K₂HgTe₂(010) (No. 12), 10.6 Å film | LDA (remark: doubtful: it includes the strain energy of another functional's geometry) | surface energy 0.2 J/m2
HfFeGe(100) (No. 129), 9.6 Å film | vdW-DF-cx (remark: doubtful: it includes the strain energy of another functional's geometry) | surface energy 2.5 J/m2
Ga₂AlPAs₂(010) (No. 44), 11.9 Å film | r²SCAN | surface energy 0.7 J/m2
L12 zirconium trialuminide(111) (No. 221), 7.1 Å film | PET-OMat-S (machine-learned potential) | surface energy 1.1 J/m2
Hf5Ga (Cmmm), (010) surface, 6.5 Å film | PET-MAD-S 1.6 (machine-learned potential) | surface energy 2.2 J/m2
RuRhAlSi(110) (No. 216), 6.2 Å film | vdW-DF3-opt1 (remark: doubtful: it includes the strain energy of another functional's geometry) | surface energy 1.9 J/m2
ScZr5N6 (C2/m), (010) surface, 9.6 Å film | r2SCAN+D3(BJ) | surface energy 3.4 J/m2
CsLiPbSe₂(010) (No. 12), 9.0 Å film | r²SCAN | surface energy 0.2 J/m2